Simulation summary

crystal; space group; method; elastic constant (C11) [GPa]; elastic constant (C12) [GPa]; elastic constant (C13) [GPa]; elastic constant (C33) [GPa]; elastic constant (C44) [GPa]; elastic constant (C66) [GPa]
La2Rh3InGe4; P-4m2; DFT-r2SCAN; 174; 80.4; 97.3; 183; 46.8; 18.7